{"compound": "gas-phase ion-pair formation e⁻ + GeMe(OH) → Ge(OH)⁺ + CH3⁻ + e⁻", "method": "ωB97M-V//ωB97X-D3(BJ)", "remark": "not checked against measurements", "thermochemical threshold energy at 0 K [eV]": 9.50}
{"compound": "dissociation of an isolated ZnH(NiPr2) molecule into Zn(NiPr2) and H⁻ upon capture of a free electron", "method": "PBE0-D3(BJ)//ωB97X-D3(BJ)", "remark": "not checked against measurements", "thermochemical threshold energy at 0 K [eV]": 2.79}
{"compound": "the gas-phase dissociative ionization e⁻ + AlFI2 → AlI2 + F⁺ + 2 e⁻", "method": "PBE0-D3(BJ)//ωB97X-D3(BJ)", "remark": "not checked against measurements", "thermochemical threshold energy at 0 K [eV]": 23.60}
{"compound": "gas-phase electron-impact dissociative ionization MnOBr + e⁻ → Br⁺ + MnO + 2e⁻", "method": "PBE0-D3(BJ)//ωB97X-D3(BJ)", "remark": "not checked against measurements", "thermochemical threshold energy at 0 K [eV]": 14.89}